Q: What does DFT-r2SCAN give for the point defect Ta_Si in β-silicon nitride (charge state +1)?
A: The distance from Ta to N (the 3 nearest N) is 1.91 Å, the stretching force constant between Ta and N (the 3 nearest N) is 24.1 eV/Å², the distance from Ta to N (the 4th nearest N) is 1.92 Å and the stretching force constant between Ta and N (the 4th nearest N) is 22.5 eV/Å².

Task: estimate the DFT-PBEsol result for the point defect Ta_Al in 2H-aluminum nitride (charge state +2).
Answer: distance from Ta to N (the 3 nearest N) 1.94 Å, stretching force constant between Ta and N (the 3 nearest N) 20.5 eV/Å², distance from Ta to N (the 4th nearest N) 1.95 Å and stretching force constant between Ta and N (the 4th nearest N) 18.2 eV/Å²

Q: What does DFT-r2SCAN give for the point defect Ta_B in c-boron nitride (neutral charge state, spin magnetic moment 2 μ_B)?
A: The distance from Ta to N (the 4 nearest N) is 1.92 Å and the stretching force constant between Ta and N (the 4 nearest N) is 26.4 eV/Å².